Calculated properties

- Mg$_2$BaGeSi (I4mm): r2SCAN meta-GGA spectral reflectance R(λ) at 450 nm 49 %, spectral reflectance R(λ) at 550 nm 47 %, spectral reflectance R(λ) at 633 nm 48 %, spectral reflectance R(λ) at 650 nm 48 %
- PtCaBaSi$_3$ (Fmmm): r2SCAN meta-GGA elastic modulus c$_{44}$ 20.2 GPa, elastic modulus c$_{55}$ 50.8 GPa, elastic modulus c$_{66}$ 32.3 GPa
- Cs2Rb2V2O7 (C2/m): HSE06 hybrid DFT theoretical energy gap 5.13 eV
- MgSnC$_2$O$_6$ (R$\bar{3}$): HSE06 hybrid DFT theoretical E$_g$^dir 5.05 eV, theoretical band gap with SOC 4.87 eV, theoretical smallest direct gap including spin–orbit coupling (SOC) 4.99 eV